Calculated properties

At the B2GP-PLYP-D3(BJ)//ωB97X-D3(BJ) level, the gas-phase EI fragmentation ScCl₂Br + e⁻ → [ScCl₂]⁺ + Br + 2e⁻ (remark: not checked against measurements) shows a 0 K thermochemical threshold energy of 11.68 eV.
At the CCSD(T)//ωB97X-D3(BJ) level, the gas-phase dissociative electron attachment e⁻ + AlFCl → AlF + Cl⁻ (remark: not checked against measurements) shows a 0 K thermochemical threshold energy of -0.68 eV.
According to LAK on r²SCAN geometries, an O atom (bonded to 2 In and 1 Ga at 1.84 to 2.17 Å) in amorphous InGaZnO4 (cooled at 270 K/ps) (defect-free, quenched sample 1) (remark: such values missed their lab check; a learned potential made the glass) has a C_Q (e²qQ/h) of ¹⁷O of 5.82 MHz.
According to r²SCAN+rVV10, polar orthorhombic (Pca21) ZrO2 with In on 6.25% of the cation sites and Nb on 6.25% of the cation sites (stress-free, one quasi-random Zr28In2Nb2O64 cell, lowest unconstrained path found for polarization reversal in 32 formula units) (remark: not checked against measurements; its saddle is one of uniform reversal) has a ΔEsw (switching barrier) of 36.1 meV per formula unit.
According to ωB97X-D3(BJ), gaseous Ti(NMe2)2 (name: bis(dimethylamido)titanium) has a Ti–N distance (center to ligand) of 1.904 Å and a N–Ti–N interatomic angle of 129 deg.
According to transition-state theory on r²SCAN+rVV10, the reaction [C4H10O3P]H* + MoO2Cl2 → [C4H10O3P]MoOCl2(OH)* at a full inhibitor layer of butylphosphonic acid (bound by BuPO3H2 → PC4H10O3* + ½ H2; 5.7 per nm²) on bare Ru(0001) (1.57 nm² cell, gas at 10 Pa) (remark: not checked against measurements; a chelated product may be lower; a product has no bond to the surface, and might desorb; an inhibitor lifts off the surface, over an unknown barrier; an unconfirmed saddle; its electronic state is in doubt; the adsorbed precursor is ionized, so this holds only at about one per cell; the product can fall back, so it assumes a further step that takes 1 s; the reference layer relaxed to a lower form; with estimated vibrations) has a base-10 logarithm of the per-site net rate in s⁻¹ at 250 °C, assuming no competing reactions of -15.4, a base-10 logarithm of the per-site net rate in s⁻¹ at 400 °C, assuming no competing reactions of -15.0 and a base-10 logarithm of the per-site net rate in s⁻¹ at 550 °C, assuming no competing reactions of -14.7.
According to HSE06, Ni3Sn-type Mg₀.₇₅Cd₀.₂₅ (r2SCAN-relaxed structure) has a product of bulk resistivity and electron mean free path for current along a, with constant mean free path of 14.1 ×10⁻¹⁶ Ω m², a ρ₀λ product along c (constant mean free path approximation) of 15.2 ×10⁻¹⁶ Ω m² and a resistivity times electron mean free path (same λ for all states, from the directional mean of the conductivity) of 14.5 ×10⁻¹⁶ Ω m².
According to rev-vdW-DF2, the band of the rock of CH3 bonded to C (mixed with the rock of CH3 bonded to N; rock of CH2 bonded to C and N; the 2nd highest in wavenumber of 4 such; 3 modes per cell) at the reacting site after the step Hf(NEtMe)4 → Hf(NEtMe)3* + NEtMe* on bare β-Si3N4(0001) (1.5 nm² cell) (remark: such values missed their lab check in r2SCAN+rVV10; the product may have lower forms) has an intensity-weighted centroid of the harmonic frequencies of 1077 cm^-1.
According to HSE06-D3(BJ)//r²SCAN+rVV10, a full inhibitor layer of (dimethylamino)trimethylsilane (bound by SiMe3(NMe2) + H* → SiC3H9* + C2H7N) on wurtzite CoO(0001) with 5.7 bridging OH per nm² (a model of cobalt's native oxide) (1.40 nm² cell, 2.8 molecules per nm²) (remark: r2SCAN+rVV10 missed its lab check on layers' densities and losses; this layer may not form) has a mean energy of reaction per molecule of -1.12 eV and a reaction energy of putting back the most weakly held molecule of -1.32 eV.
According to optB88-vdW//r²SCAN+rVV10, the reaction MoCl5 → MoCl4* + Cl* at a full inhibitor layer of butylphosphonic acid (bound by BuPO3H2 → PC4H10O3* + ½ H2; 5.6 per nm²), less one molecule per cell, on bare TiN(100) slab (slab cell with a surface area of 1.78 nm²) (remark: not checked against measurements; an unconfirmed saddle; the adsorbed precursor is ionized, so this holds only at about one per cell) has a barrier height measured from the adsorbed state of 0.75 eV.
According to r²SCAN+rVV10, antipolar orthorhombic (Pbca) HfO2 with Mg on 3.12% of the cation sites and compensating vacancies on 1.56% of the O sites (clamped to the polar phase's (001) plane at +3% biaxial strain, in its own lowest orientation, one quasi-random Hf31MgO63 cell) has an effective coordination number (ECN) of Mg of 5.7, a mean bond length of magnesium atoms of 2.161 Å, an effective coordination number (ECN) of Hf of 6.7, a mean bond length of hafnium atoms of 2.148 Å, an effective coordination number (ECN) of O of 3.4 and a mean bond length of oxygen atoms of 2.147 Å.
At the rev-vdW-DF2 level, the reaction RhCl(PF3)2* + SiCl3* → Rh(PF3)2* + SiCl4* on Si-terminated MnP-type RhSi(011) (axes b < a < c) (remark: this method missed its lab check; further bonds break past the saddle) shows an energy barrier measured from the isolated adsorbed reactants of 1.20 eV.